Simulation summary

Calculations on migration of the Ta interstitial in V2AlC (P63/mmc) with DFT (r2SCAN) yield a magnetic moment of Ta (in the lowest state) of 0 μB, a relaxation volume (in the lowest state) of 20.5 Å³, a shortest Ta-C distance (in the lowest state) of 2.11 Å and a shortest Ta-Al distance (in the lowest state) of 2.74 Å.
Calculations on BAs (F-43m) (under uniaxial compression along [111], all other stress components relaxed) with DFT (r2SCAN) yield a Young's modulus (at small strain) of 342 GPa.
With transition-state theory on r2SCAN+rVV10, we obtain for the etch step (*Ge)SiHCl2 + HCl(g) → *GeH + SiHCl3(g) (HCl breaking the last Si-Ge back bond) on (111) surface of germanium with every outermost atom terminated by a single hydrogen atom (computational cell spanning 1.25 nm² in the surface plane) (remark: this method missed its lab check on barriers) a log10 of the rate of crossing the barrier in s⁻¹ (from the gas at 1 Torr, per free site, 25 °C) of -18.5, a log10 of the rate of crossing the barrier in s⁻¹ (from the gas at 1 Torr, per free site, 250 °C) of -9.4, a log10 of the rate of crossing the barrier in s⁻¹ (from the gas at 1 Torr, per free site, 600 °C) of -4.4, a log10 of the rate constant of crossing the barrier in s⁻¹ (from the adsorbed state, 25 °C) of -13.2 and a log10 of the rate constant of crossing the barrier in s⁻¹ (from the adsorbed state, 250 °C) of -2.9.
With rev-vdW-DF2 on r2SCAN+rVV10 geometries, we obtain for the reaction W-O + HBr → W-Br + H-O of one molecule with one W-O bond in amorphous phase of WO3 (at one 1.7 Å bond picked for a low transition state, with the attacked W bonded to 5 O, and the leaving O to 1 W) (remark: the same calculation in r2SCAN+rVV10 missed its lab check on reaction energies; a learned potential made the glass; other bonds change too; its cells are open ones, with large voids; the search is unsure in glasses with a metal; the attacked bond doesn't fully break) a reaction energy (from the free gas and the empty glass, negative if favourable) of -1.05 eV.
With PBEsol + harmonic transition-state theory on rescaled r2SCAN geometries and vibrations, we obtain for migration of the O interstitial in Ta4N5 (I4/m) (slowest diffusion direction, parallel to the (001) plane) (remark: not checked against measurements; most of the impurity would be trapped at vacancies, so a measured diffusivity would be lower) a log10 of the diffusivity in m²/s (100 °C) of -42.4, a log10 of the diffusivity in m²/s (400 °C) of -26.2, a log10 of the diffusivity in m²/s (800 °C) of -18.7, an activation energy of diffusion (Arrhenius slope at 400 °C) of 2.69 eV and a log10 of the diffusion prefactor D0 in m²/s (400 °C) of -6.1.
Calculations on the gas-phase conversion of Pt(CH2CHCH2)2 to Pt(CH2CHCH2)Br via protonolysis by HBr with release of CH3CHCH2 with PBE0-D3(BJ)//ωB97X-D3(BJ) (remark: the same calculation in ωB97M-V missed its lab check on activation energies) yield an activation enthalpy at 298 K (from separated reactants, singlet path) of 42.5 kJ/mol.
Calculations on the reactant complex of the gas-phase oxidative addition IrCp + CH3OH → IrH(CH3O)Cp (on the triplet surface) with r2SCAN-D4//ωB97X-D3(BJ) (remark: not checked against measurements; strong spin-orbit coupling is left out) yield an enthalpy at 298 K relative to the separated reactants of -110.5 kJ/mol.
Calculations on vapor-phase SiF2 insertion into a bond of Nb(CH3)3Cl2 producing Nb(SiClF2)(CH3)3Cl with ωB97X-D3(BJ) yield a Nb-Cl distance (reacting bond in the first reactant) of 2.32 Å, a Nb-Cl Mayer bond order (reacting bond in the first reactant) of 1.15 and a Hirshfeld charge on the Nb in the first reactant of 0.79 e.